| compound | case | functional | remark | result |
|---|---|---|---|---|
| amorphous In-Ga-Zn oxide (In:Ga:Zn = 1:3:6) | 21 Ga atoms, defect-free, quenched sample 5 | DFT (r2SCAN) | such values missed their lab check; a learned potential made the glass | overall mean magnitude of the ⁷¹Ga NMR quadrupolar coupling C_Q 15.8 MHz; average absolute nuclear quadrupole coupling constant (C_Q) of ⁷¹Ga for the 15 sites with 4-fold oxygen coordination 14.7 MHz; average absolute nuclear quadrupole coupling constant (C_Q) of ⁷¹Ga for the 6 sites with 5-fold oxygen coordination 18.5 MHz |
| amorphous Ga-Zn oxide (Ga:Zn = 5:1) | 60 Ga atoms, defect-free, quenched sample 8 | DFT (r2SCAN) | such values missed their lab check; a learned potential made the glass | overall mean magnitude of the ⁷¹Ga NMR quadrupolar coupling C_Q 15.3 MHz; average absolute nuclear quadrupole coupling constant (C_Q) of ⁷¹Ga for the 33 sites with 4-fold oxygen coordination 15.2 MHz; average absolute nuclear quadrupole coupling constant (C_Q) of ⁷¹Ga for the 25 sites with 5-fold oxygen coordination 15.2 MHz |
| amorphous indium-gallium oxide (1:2 In:Ga) | 48 Ga atoms, quenched, defect-free, sample ID 6 | DFT (r2SCAN) | such values missed their lab check; a learned potential made the glass | overall mean magnitude of the ⁷¹Ga NMR quadrupolar coupling C_Q 18.8 MHz; average absolute nuclear quadrupole coupling constant (C_Q) of ⁷¹Ga for the 33 sites with 4-fold oxygen coordination 19.2 MHz; average absolute nuclear quadrupole coupling constant (C_Q) of ⁷¹Ga for the 14 sites with 5-fold oxygen coordination 17.1 MHz |